Simulation summary

compound  symmetry  system  functional  remark  E<sub>vac</sub> − E<sub>F</sub> [eV]
L10 FePt  P4/mmm  (110) surface plane, 11.4 Å film  GGA-PBE  -  4.94
Nb  -  (110) film, about 9 Å thick, with Ti for the outermost Nb  GGA-PBE  -  3.95
Ga3 Y1  P6<sub>3</sub>/mmc  (0001) surface plane, 6.8 Å film  GGA-PBE  -  3.51
CoFe  P-6m2  (11-20) surface, 8.6 Å film  GGA-PBEsol  doubtful  4.60
LaPd2Sb2  P4/nmm  (100) surface, 4.6 Å film  DFT-LDA  -  4.46
ordered Ta<sub>0.5</sub>Nb<sub>0.5</sub>WS<sub>4</sub>  -  sheet  GGA-PBE  -  5.88
Rh  -  (311) film, about 11 Å thick, with Co for the outermost Rh  GGA-PBEsol  -  4.60
Ge5 Mo1 Si1 W2  C2  (001) surface plane, 20.2 Å film  RPBE  -  4.21